{"compound": "WS2", "system": "sheet, two layers, turned 180°, S over S", "method": "SevenNet-l3i5+D3(BJ) (machine-learned potential)", "adhesion energy between the two layers [J m-2]": 0.405}
{"compound": "Ge2SbBiSe5", "system": "2D form, bilayer, parallel stacking, Se over Se", "method": "r2SCAN+rVV10", "adhesion energy between the two layers [J m-2]": 0.182}
{"compound": "MoSTe", "system": "2D form, bilayer, 180° twist, Te on top of S", "method": "r2SCAN+D3(BJ)", "adhesion energy between the two layers [J m-2]": 0.302}
{"compound": "ZrS2", "system": "sheet, two layers, turned 180°, S over a deeper S", "method": "optB88-vdW", "adhesion energy between the two layers [J m-2]": 0.360}
{"compound": "BiSbTe3", "system": "sheet, two layers, turned 180°, Te over a deeper Te", "method": "PBE+D3(BJ)", "adhesion energy between the two layers [J m-2]": 0.427}
{"compound": "indium(II) selenide", "system": "2D form, 2L, θ = 180°, Se-over-hollow registry", "method": "rev-vdW-DF2", "adhesion energy between the two layers [J m-2]": 0.270}
{"compound": "InTe", "system": "sheet, two layers, turned 180°, Te over Te", "method": "DFT-LDA", "adhesion energy between the two layers [J m-2]": 0.068}
{"compound": "Sb2SeTe2", "system": "2D form, bilayer, 180° twist, Te on top of Sb", "method": "SevenNet-l3i5+D3(BJ) (machine-learned potential)", "adhesion energy between the two layers [J m-2]": 0.370}
{"compound": "cadmium dichloride", "system": "2D form, bilayer, 180° twist, Cl above subsurface Cl", "method": "PBE+D3", "adhesion energy between the two layers [J m-2]": 0.168}
{"compound": "InGaSe2", "system": "sheet, two layers, turned 180°, Se over a hollow", "method": "PBE+D3(BJ)", "adhesion energy between the two layers [J m-2]": 0.300}
{"compound": "gallium monosulfide", "system": "2D form, two stacked monolayers, same orientation, sulfur over hollow sites", "method": "PBE+D3(BJ)", "adhesion energy between the two layers [J m-2]": 0.279}
{"compound": "Cd2PCl", "system": "sheet, two layers, turned 180°, Cd over Cd", "method": "PBE+D3(BJ)", "adhesion energy between the two layers [J m-2]": 0.180}
{"compound": "AlInO3", "system": "2D form, bilayer, 180° twist, O above subsurface O", "method": "PBE+D3(BJ)", "adhesion energy between the two layers [J m-2]": 0.390}
{"compound": "platinum(IV) selenide", "system": "2D form, bilayer, parallel stacking, Se above subsurface Se", "method": "PBE+D3(BJ)", "adhesion energy between the two layers [J m-2]": 0.563}
{"compound": "InS", "system": "sheet, two layers, parallel, S over S", "method": "revPBE+D3(BJ)", "adhesion energy between the two layers [J m-2]": 0.267}
{"compound": "BiScSe2Te", "system": "2D form, bilayer, 180° twist, Te on top of Bi", "method": "PBE+D3(BJ)", "adhesion energy between the two layers [J m-2]": 0.392}
{"compound": "lead diiodide", "system": "2D form, bilayer, one layer rotated by 180°, I directly above I", "method": "PBE+D3(BJ)", "adhesion energy between the two layers [J m-2]": 0.118}
{"compound": "WSSe", "system": "2D form, two monolayers in the same orientation, sulfur above selenium", "method": "PBE+D3(BJ)", "adhesion energy between the two layers [J m-2]": 0.370}
{"compound": "stannic selenide", "system": "2D form, two monolayers in the same orientation, selenium above tin", "method": "PET-MAD-S 1.6+D3(BJ) (machine-learned potential)", "adhesion energy between the two layers [J m-2]": 0.293}
{"compound": "platinum disulphide", "system": "2D form, bilayer, one layer rotated by 180°, S directly above S", "method": "PET-MAD-S 1.6+D3(BJ) (machine-learned potential)", "adhesion energy between the two layers [J m-2]": 0.224}
{"compound": "Y2Te2Se", "system": "2D form, two monolayers in the same orientation, tellurium above yttrium", "method": "revPBE+D3(BJ)-ATM", "adhesion energy between the two layers [J m-2]": 0.471}
{"compound": "BiSbSe2Te", "system": "2D form, bilayer, parallel stacking, Se over Se", "method": "PBEsol+D3", "remark": "doubtful: it includes the strain energy of another functional's geometry", "adhesion energy between the two layers [J m-2]": 0.222}
{"compound": "Zn2AsBr", "system": "2D form, bilayer, 180° twist, Br on top of As", "method": "PBE+D3(BJ)", "adhesion energy between the two layers [J m-2]": 0.196}
{"compound": "GaInTe2", "system": "2D form, bilayer, 180° twist, Te on top of In", "method": "rev-vdW-DF2", "adhesion energy between the two layers [J m-2]": 0.240}